Simulation summary

strontium zinc aluminum silicide Sr2Zn3Al4Si (space group P-4m2), neutral interstitial H, 30-atom cell, from the pure elements by DFT-PBEsol → ΔEf 0.18 eV
ZrZn3 (space group P63/mmc), neutral Zn vacancy, 24-atom cell, Zn-rich by r2SCAN+SOC → ΔEf 1.57 eV
MgZrRhNi (space group F-43m), neutral Zr-on-Mg antisite, 32-atom cell, from the pure elements by DFT (r2SCAN) → ΔEf -0.15 eV
B3Ga4P7 (space group Cm), neutral missing P atom (site 2 of 7), 42-atom cell, from the pure elements by PBEsol+D3 (remark: doubtful: it includes the strain energy of another functional's geometry) → ΔEf 3.16 eV
ruthenium nickel germanide RuNiGe4 (space group Fmmm), neutral missing Ge atom, 24-atom cell, from the pure elements by hybrid DFT (HSE06) (remark: doubtful: it includes the strain energy of another functional's geometry) → ΔEf 1.35 eV
Nb7Mo5 (space group Cmmm), neutral N interstitial, 24-atom cell, Mo-rich by r2SCAN-L (remark: doubtful: it includes the strain energy of another functional's geometry) → ΔEf -1.74 eV
Mo9Pt2Ag (space group P2/m), neutral Pt vacancy, 24-atom cell, from the pure elements by DFT-PBEsol → ΔEf 4.17 eV
calcium platinum boride CaPt3B (space group P-6m2), neutral missing Pt atom, 30-atom cell, from the pure elements by MACE-MPA-0 (machine-learned potential) → ΔEf 1.83 eV
As3In6P2Sb (space group P3m1), neutral missing In atom (site 2 of 6), 36-atom cell, from the pure elements by BEEF-vdW (remark: doubtful: it includes the strain energy of another functional's geometry) → ΔEf 1.44 eV
ordered Sr0.5Ca0.5Ga2O4 (space group Imm2), neutral interstitial F, 28-atom cell, from the pure elements by DFT-PBEsol → ΔEf -0.93 eV
palladium fluoride PdF5 (space group C2/c), neutral interstitial H, 36-atom cell, Pd-rich by TM (remark: doubtful: it includes the strain energy of another functional's geometry) → ΔEf -2.91 eV
Mg6ZnAl (space group C2/m), neutral Mg-on-Al antisite, 32-atom cell, from the pure elements by mBEEF (remark: doubtful: it includes the strain energy of another functional's geometry) → ΔEf 0.11 eV
potassium titanium niobium oxide K3TiNb2O9 (space group P-3m1), neutral missing K atom (site 2 of 2), 30-atom cell, from the pure elements by MACE-MPA-0 (machine-learned potential) → ΔEf 4.33 eV
ordered W0.5Mo0.5Al (space group P4mm), neutral missing W atom, 32-atom cell, from the pure elements by DFT (r2SCAN) → ΔEf 2.73 eV
intermetallic MoNi3 (space group P6_3/mmc), neutral missing Ni atom, 24-atom cell, Ni-rich by PET-OMat-S (machine-learned potential) → ΔEf 1.72 eV
ordered InGaS2.5Se0.5 (space group C2), neutral missing S atom (site 1 of 3), 30-atom cell, from the pure elements by r2SCAN+D3(BJ) → ΔEf 1.64 eV